DFT results

At the PBEsol level, a two-dimensional (2D) nanosheet of SbGaSe$_2$Te (remark: doubtful: the gap is so narrow that the bands may be crossed or inverted) shows a theoretical VBM–CBM gap of 0.03 eV.
According to r2SCAN, ZrNbSiGe in Pmm2, no. 25 has a theoretical VBM–CBM gap of 0.00 eV.
According to GW (G₀W₀@PBE), LiNbO$_3$ in P4mm, no. 99 (+2.25% shear strain between [001] and [110]) has a theoretical VBM–CBM gap of 3.38 eV. Experiment gives unstrained LiNbO3 (ferroelectric, R3c) an optical gap of 3.78 eV (direct, optical absorption).
At the HSE06@PBE level, In2GaAlN4 in P3m1 (P3m1 order with 30% unlike pairs) shows a theoretical VBM–CBM gap of 1.37 eV.